Crystal & Symmetry & Case & experiment & Method & Remark & Result \\
\hline
C2N2Te3 & Pnma & - & - & rVV10 & - & mean atomic volume 25.5 Å³/atom \\
Mg4RhPd2Ag & R-3m & +3% biaxial strain in the (0001) plane & - & r²SCAN & - & near-Fermi-level density of states (DOS, window half-width ≈ 0.2 eV) 0.412 states/eV per atom; total energy per atom referenced to zero strain 17.65 meV/atom; mean in-plane stress (negative in compression) 5.690 GPa \\
intermetallic Mn3Ga & P6_3/mmc & - & Mn3Ga (D0_22, I4/mmm): saturation moment per atom 0.1 μB & r²SCAN+rVV10 & - & total magnetic moment per atom 2.63 μB/atom \\
sodium zinc aluminum selenide (NaZn2AlSe4) & P1 & - & - & r²SCANh & doubtful: it includes the strain energy of another functional's geometry & relative energy E_rel (reference: I-42m ordering) 26.99 meV/atom \\
intermetallic Hf2RhAu3 & P4mm & - & - & PET-MAD-S 1.6 (machine-learned potential) & - & ΔEf -0.68 eV/atom \\
neon & Fm-3m & at 4 GPa & - & LDA & doubtful & hole effective mass (harmonic mean over directions) 2.940 m0 \\
vanadium lead germanide (VPbGe) & P3_112 & - & - & WC & doubtful: it includes the strain energy of another functional's geometry & ΔEf 0.25 eV/atom \\
C7H3F2As & P21/m & at 4 GPa & - & r²SCAN+D3(BJ) & - & CBM effective mass 1.80 m0 \\